DFT results

a single Co adatom at a B step (with a triangular microfacet) of Ir(111) by RPBE (remark: the same calculation in r2SCAN+rVV10 missed its lab check on metal adatoms) → adsorption energy at the base of the step, with respect to an isolated atom (negative means binding) -4.083 eV
single Bi adatom at a type-A step edge (square microfacet) of Os(0001) by RPBE (remark: the same calculation in r2SCAN+rVV10 missed its lab check on metal adatoms) → adsorption energy at the base of the step, with respect to an isolated atom (negative means binding) -4.501 eV